Calculations on GeHf₂O₈Sn (P2/m) with hybrid DFT (HSE06) yield a computed widest gap near the Fermi level of 3.747 eV and a computed gap between filled and empty levels of 3.747 eV.

With DD-r2SCANH, we obtain for As substituting for P in Li5PS (P4/mmm) (1 in 8) a computed widest gap near the Fermi level of 2.732 eV and a computed gap between filled and empty levels of 2.732 eV.

With hybrid DFT (HSE06), we obtain for Al₂GaP₃ (P6₃mc) a computed widest gap near the Fermi level of 2.271 eV and a computed gap between filled and empty levels of 2.271 eV.

Calculations on GaInSSe (Pmn2₁) with hybrid DFT (HSE06) yield a computed widest gap near the Fermi level of 1.867 eV and a computed gap between filled and empty levels of 1.867 eV.

With DFT (LDA), we obtain for a neutral Ga-site vacancy (site 3 of 5) in Al₂Ga₅InP₈ (Pm) (32-atom cell) a computed widest gap near the Fermi level of 1.000 eV and a computed gap between filled and empty levels of 0.000 eV.

With DFT-PBEsol, we obtain for a substitutional Ge impurity at the As site (site 1 of 4) in AlAs₈Ga₇ (Cmm2) (1 in 16) a computed widest gap near the Fermi level of 0.521 eV and a computed gap between filled and empty levels of 0.000 eV.

With DFT (r2SCAN), we obtain for Li substituting for Zn in KZnSb (P-6m2) (1 in 8) (remark: doubtful: the moment doesn't fit the electron count, so bands are partly filled on this k-mesh) a computed widest gap near the Fermi level of 0.676 eV and a computed gap between filled and empty levels of 0.000 eV.

With hybrid DFT (HSE06), we obtain for Mg2Si2P3As (C2) a computed widest gap near the Fermi level of 1.952 eV and a computed gap between filled and empty levels of 1.952 eV.

Calculations on a substitutional H impurity at the O site (next to 3 V) in CaO₅V₂ (P2₁/m) (1 in 20) with vdW-DF2 (remark: doubtful: the result may have an error that comes from the set-up or the analysis) yield a computed widest gap near the Fermi level of 0.361 eV.

Calculations on a neutral Rb-site vacancy in Cd₂CsP₂Rb (P3̄m1) (24-atom cell) with PBEsol+D3 yield a computed widest gap near the Fermi level of 0.428 eV and a computed gap between filled and empty levels of 0.000 eV.

With GW (G₀W₀@r2SCAN), we obtain for a substitutional Zn impurity at the Al site in CaTi2O4-type magnesium aluminum oxide (1 in 20) a computed widest gap near the Fermi level of 5.609 eV.

Calculations on a substitutional Se impurity at the Si site (6-fold site) in benitoite-type BaO₉Si₄ (1 in 8) with r2SCAN-L yield a computed widest gap near the Fermi level of 4.327 eV and a computed gap between filled and empty levels of 4.327 eV.